First-principles data

a-GaZnO (Ga:Zn = 1:1), Ga atom (bonded to 4 O; 3.84 Å from the defect) at interstitial H (charge -1; as H on metal; nearest metals Zn at 1.6 Å, Zn at 2.2 Å, Zn at 2.4 Å, Zn at 2.8 Å and Ga at 2.8 Å); DFT-r2SCAN (remark: such values missed their lab check; a learned potential made the glass; usually not the lowest form at this charge; includes a lasting rearrangement of the glass); gallium-71 quadrupolar coupling C_Q -10.5 MHz; EFG asymmetry parameter η 0.47
amorphous Ga-Zn oxide (Ga:Zn = 5:1), Ga atom (neighbours O at 1.83, 1.94, 1.98 and 2.20 Å; H at 1.55 Å; nearest metal Ga at 3.00 Å; 1.55 Å from the defect) at interstitial H (charge -1; as H on metal; nearest metals Ga at 1.5 Å, Ga at 2.4 Å, Ga at 2.6 Å, Ga at 3.0 Å and Ga at 3.1 Å); DFT-r2SCAN (remark: such values missed their lab check; a learned potential made the glass; usually not the lowest form at this charge); gallium-71 quadrupolar coupling C_Q -23.4 MHz; EFG asymmetry parameter η 0.78
a-InGaO (In:Ga = 1:2), Ga atom (bonded to 4 O at 1.82 to 1.91 Å) (the lower in coupling of 2 such), quenched, defect-free, sample ID 3; HSE06 on r2SCAN geometries (remark: such values missed their lab check; a learned potential made the glass); gallium-71 quadrupolar coupling C_Q -15.0 MHz
a-GaZnO (Ga:Zn = 2:1), Ga atom (bonded to 4 O; 2.47 Å from the defect) at interstitial H (charge -1; as a hydroxyl; nearest metals Ga at 2.5 Å, Zn at 2.5 Å, Zn at 2.5 Å, Ga at 3.0 Å and Ga at 3.0 Å); LAK on r2SCAN geometries (remark: such values missed their lab check; a learned potential made the glass; metals trap two of the electrons; includes a lasting rearrangement of the glass; the sign means little, as η is near 1); gallium-71 quadrupolar coupling C_Q -13.7 MHz
a-InGaO (In:Ga = 1:5), Ga atom (bonded to 5 O; 3.97 Å from the defect) at interstitial H (charge -1; as a hydroxyl; nearest metals Ga at 2.6 Å, In at 2.7 Å, Ga at 2.8 Å, Ga at 2.9 Å and Ga at 3.2 Å); LAK on r2SCAN geometries (remark: such values missed their lab check; a learned potential made the glass; metals trap two of the electrons, and in HSE06 such forms are almost never as stable as charge +1; includes a lasting rearrangement of the glass; the sign means little, as η is near 1); gallium-71 quadrupolar coupling C_Q -21.8 MHz
In-Ga-Zn oxide (amorphous, 1:4:1 metal atomic ratio), Ga atom (bonded to 4 O; 2.77 Å from the defect) at an O vacancy holding two H (charge +2; as one H on metal and a hydroxyl; the missing O was bonded to 2 Ga and 1 Zn; nearest metals Ga at 1.8 Å, Ga at 1.9 Å, Zn at 2.6 Å, Ga at 2.9 Å and Ga at 3.7 Å); LAK on r2SCAN geometries (remark: such values missed their lab check; a learned potential made the glass); gallium-71 quadrupolar coupling C_Q -18.2 MHz
amorphous Ga-Zn oxide (Ga:Zn = 1:2), Ga atom (bonded to 4 O; 3.93 Å from the defect) at an O vacancy (charge +2; the missing O was bonded to 1 Ga and 2 Zn; nearest metals Zn at 2.0 Å, Ga at 2.0 Å, Zn at 2.2 Å, Ga at 3.2 Å and Zn at 3.2 Å); LAK on r2SCAN geometries (remark: such values missed their lab check; a learned potential made the glass; includes a lasting rearrangement of the glass; the sign means little, as η is near 1); gallium-71 quadrupolar coupling C_Q 9.5 MHz
In-Ga-Zn oxide (amorphous, 2:3:1 metal atomic ratio), Ga atom (bonded to 4 O; 3.01 Å from the defect) at interstitial H (charge -1; as H on metal; nearest metals Ga at 1.6 Å, Ga at 2.3 Å, Ga at 2.5 Å, Ga at 2.7 Å and Ga at 3.0 Å); LAK on r2SCAN geometries (remark: such values missed their lab check; a learned potential made the glass; usually not the lowest form at this charge; the sign means little, as η is near 1); gallium-71 quadrupolar coupling C_Q 8.3 MHz
amorphous Ga2O3, Ga atom (bonded to 4 O; to 5 O without the defect; 2.30 Å from the defect) at an O vacancy with one H 3.0 Å away (charge -1; as H on metal; the missing O was bonded to 3 Ga; the metals nearest to the vacant site are Ga at 1.5 Å, Ga at 1.8 Å, Ga at 2.3 Å, Ga at 3.2 Å and Ga at 3.5 Å); HSE06 on r2SCAN geometries (remark: such values missed their lab check; a learned potential made the glass; metals trap two of the electrons); gallium-71 quadrupolar coupling C_Q 40.8 MHz